MEAM (force field) run on manganese (Mn) (R3̄m, #166), -2% biaxial strain in the (0001) plane finished: lowest zone-center optical phonon frequency (negative if imaginary) = 73.65 cm⁻¹
HSE06 run on ramsdellite TiO2 (Pnma) finished: lowest zone-center optical phonon frequency (negative if imaginary) = 47.93 cm⁻¹